Formula & Symmetry & System & Functional & Atomic volume [Å³/atom] \\
\hline
CsHS & P2_1/m, No. 11 & -1% (010) biaxial strain & PET-OMAD-S (machine-learned potential) & 29.1 \\